Simulation summary

layer of adsorbed methylcyclopentadienyl on Ir(111), 1.03 nm² surface supercell by RPBE//rev-vdW-DF2 (remark: not checked against measurements; a forced packing, past saturation) -> mean formation energy per adsorbate (3.9 per nm², against CH4(g) and H2(g)) 7.86 eV
removal of one fluorine atom from an isolated HfF2(NH3) molecule to leave HfF(NH3) by B2GP-PLYP-D3(BJ)//ωB97X-D3(BJ) (remark: not checked against measurements; the spin-orbit correction may lower a closed shell slightly too much) -> bond dissociation energy at 0 K 6.71 eV
gas-phase dissociative electron attachment e⁻ + SiF(NMe2) → SiF⁻ + NMe2 by r2SCAN-D4//ωB97X-D3(BJ) (remark: not checked against measurements) -> thermochemical threshold energy at 0 K 2.94 eV
rutile TiO2 with 1 Hf for Ti in 8 formula units, (110) film at -2% biaxial strain, space group C2/m, the ideal rutile cell's axes a ≤ b, single domain at 0 K and fixed strain by r2SCAN+rVV10 with PBEsol's Born charges and ε∞ (remark: this method missed its lab check; for one orientation of the dopants; undoped rutile TiO2 comes out much too soft) -> mean static permittivity 113, static permittivity normal to the film 164, static permittivity along a 120, static permittivity along b 120, static permittivity along c 98.4
Pca2₁ HfO2 with 9.38% Co on cation sites, compensated by vacancies on 4.69% of O sites, fully relaxed Hf29Co3O61 supercell, one special quasi-random structure by r2SCAN+rVV10 (remark: not checked against measurements) -> lattice constant a 5.189 Å, lattice constant b 5.018 Å, lattice constant c 5.046 Å
the gas-phase reaction Ru(chd)(CO)2 + Si(OH)(NH2)3 → RuH(OSi(NH2)3)(chd)(CO)2, second reactant: a molecular model of a silanol on nitride; surface modeled: silicon nitride; chd: 1,3-cyclohexadiene by transition-state theory with Eckart tunneling on PBE0-D3(BJ)//ωB97X-D3(BJ) (remark: not checked against measurements; part of the path wasn't followed, so the barrier may be higher) -> log10 of the rate constant in cm³ molecule⁻¹ s⁻¹ (100 °C, high-pressure limit) -28.1, log10 of the rate constant in cm³ molecule⁻¹ s⁻¹ (200 °C, high-pressure limit) -25.7, log10 of the rate constant in cm³ molecule⁻¹ s⁻¹ (300 °C, high-pressure limit) -24.0, log10 of the rate constant in cm³ molecule⁻¹ s⁻¹ (400 °C, high-pressure limit) -22.9
amorphous In-Ga-Zn oxide (In:Ga:Zn = 2:1:1), In atom (bonded to 6 O; 3.44 Å from the defect) at interstitial H (charge +1; as a hydroxyl; nearest metals In at 2.4 Å, In at 2.5 Å, Ga at 2.6 Å, In at 2.8 Å and In at 3.0 Å) by LAK on r2SCAN geometries (remark: such values missed their lab check, which had only other elements; a learned potential made the glass) -> quadrupole coupling C_Q of ¹¹⁵In 315 MHz
the aqueous equilibrium [Ru(C2H3O2)(H2O)5]²⁺ ⇌ [Ru(C2H3O2)(OH)(H2O)4]⁺ + H⁺, ligand, in any protonation state: acetate by ωB97M-V/SMD//B3LYP-D4 with 12 explicit outer waters (remark: this method missed its lab check; the method's mean absolute error on like measurements is 1.6 log units; a structure keeps a stray imaginary mode) -> pKa at 25 °C 2.7, standard Gibbs energy of reaction at 25 °C 15.2 kJ/mol
first transition state in the aqueous oxidation of the Si-Si bond of SiH(OH)-Si on an edge of a ten-atom cage cut from silicon and capped with H, as on a (100) face (a cluster model of silicon) by H2O2, 3 further explicit waters, etchant at 1 mol/L, multistep oxidation; at this point: Si-O forms and H transfer by ωB97M-V/SMD//B3LYP-D4 -> Si-Si Wiberg bond order (bond to the leaving group) 0.92, intrinsic atomic orbital charge on the central Si 0.78 e, intrinsic atomic orbital charge on the leaving Si 0.00 e, Si-O Wiberg bond order (forming bond) 0.33
SiH(CH3)2* dissociation to Si(CH3)2* + H* at the (0001) surface of ruthenium by optB88-vdW//rev-vdW-DF2 (remark: the same calculation in rev-vdW-DF2 missed its lab check) -> activation barrier from the adsorbed reactant 0.06 eV
an isolated pair of neutral Al and Ba atoms, lowest electronic state found, relative to the separate atoms by scalar-relativistic CCSD(T) (remark: not checked against measurements; less sure, as one determinant describes the pair poorly) -> interaction energy (0.45 Å apart) 1785.5 eV
gas-phase dissociative ionization e⁻ + dmap → (CH3)2NCH2CHCH3 + O⁺ + 2 e⁻, parent molecule: 1-dimethylamino-2-propoxyl radical by PBE0-D3(BJ)//ωB97X-D3(BJ) (remark: not checked against measurements) -> thermochemical threshold energy at 0 K 17.90 eV